First-principles data

Sr₂Bi₂Te₅ (P3̄m1, trigonal) was studied in r²SCAN+rVV10, where its shear modulus of elasticity equals 20 GPa and its tensile modulus equals 49 GPa.
Within r²SCAN, MnFeGa₂ (P4/mmm, tetragonal) is found to have a shear modulus of elasticity of 69 GPa and a tensile modulus of 175 GPa.
Within PBEsol, BaNiSn3 (I4mm) is found to have a shear modulus of elasticity of 36 GPa and a tensile modulus of 90 GPa.
Within r²SCAN, Ti₆ON₂ (P3̄1m, trigonal) is found to have a shear modulus of elasticity of 104 GPa and a tensile modulus of 265 GPa.
Within r²SCAN, Ga₈BiAs₇ (F4̄3m, cubic) is found to have a shear modulus of elasticity of 43.3 GPa and a tensile modulus of 107 GPa.
chalcopyrite lithium gallium telluride was studied in r²SCAN+rVV10, where its shear modulus of elasticity equals 14 GPa and its tensile modulus equals 37 GPa.
AgCu₂PS₄ (Pmn2₁, orthorhombic) was studied in r²SCAN, where its shear modulus of elasticity equals 28 GPa and its tensile modulus equals 75 GPa.
Within r²SCAN, Fe9Ga (R-3m) is found to have a shear modulus of elasticity of 54 GPa and a tensile modulus of 147 GPa.